According to DFT-PBEsol, Ta2Nb [C2/m, monoclinic] has an electronic density of states near the Fermi level (within about 0.4 eV) of 1.350 states/eV per atom. According to DFT-r2SCAN, Na2KPS4 [I-42m, tetragonal] (on the lattice of Na2TlPS4) has a static dielectric constant of 7.4. At the DFT-HSE06 level, W3Ni2 [C2/m] shows an electronic density of states near the Fermi level (within about 0.2 eV) of 0.365 states/eV per atom, a polycrystalline shear modulus in the Voigt-Reuss-Hill approximation of 116.4 GPa, a Young's modulus (Voigt–Reuss–Hill average) of 307.9 GPa, a Poisson's ratio (Voigt–Reuss–Hill average) of 0.322, a longitudinal sound velocity vl (polycrystalline) of 5.214 km s⁻¹ and a S-wave velocity of the polycrystalline material of 2.669 km s⁻¹. According to PET-OMat-S (machine-learned potential), Y3PTe2 [P-3m1, trigonal] has an incompressibility of 64 GPa. At the rev-vdW-DF2 level, Nb3Mo5 [Cmmm] shows an electronic density of states near the Fermi level (within about 0.2 eV) of 0.563 states/eV per atom. According to DFT-HSE06, NbAg4 [I4/m, tetragonal] (-2% biaxial strain in the (001) plane) (remark: without LO-TO splitting) has an ω_max(Γ) of 189 cm⁻¹. According to DFT-r2SCAN, ScAgCuAl [F-43m, cubic] has a unit cell dimension a of 6.375 Å, a density of 6.240 g/cc and a ⟨dNN⟩ of 2.760 Å. At the DFT-HSE06 level, YScAl2N4 [C2/m] (+2.4% biaxial strain in the (010) plane) shows a calculated Eg of 1.91 eV. According to DSH, calcium dioxide (CaO2) [Immm, orthorhombic] (-1.5% biaxial strain in the (100) plane) has a calculated minimum direct band gap of 6.979 eV. According to r²SCAN+SOC, strontium hexafluorogermanate (SrGeF6) [Fm-3m, cubic] (+2.4% biaxial strain in the (111) plane, other dimensions held) has a calculated minimum direct band gap of 7.053 eV. According to DFT-r2SCAN, GeSi2 [C2/m, monoclinic] has a unit cell dimension a of 12.91 Å, a cell length b of 3.897 Å, a length of lattice vector c of 5.509 Å, a density of 3.411 g/cc, a ⟨dNN⟩ of 2.366 Å and a lattice angle β of the conventional cell of 115.2 degrees. At the DFT-PBEsol level, NaIn2GaI4 [P2/m, monoclinic] (+1.5% uniaxial strain along [001], other dimensions held) (remark: without LO-TO splitting) shows an ω_max(Γ) of 128 cm⁻¹. According to DFT-PBEsol, Ni5Pb [R32] (remark: without LO-TO splitting) has an ω_max(Γ) of 260 cm⁻¹. At the DFT-r2SCAN level, Ga2AlP2As [P-3m1, trigonal] (at 3 GPa) shows an electronic density of states near the Fermi level (within about 0.2 eV) of 0.380 states/eV per atom. According to PET-OMat-S+D3(BJ) (machine-learned potential), TeAsBr [P3m1, trigonal] has an incompressibility of 22 GPa. According to DFT-PBEsol, LaAuAs [I41md, tetragonal] has a lowest zone-center optical phonon frequency (negative if imaginary) of -28.21 cm⁻¹.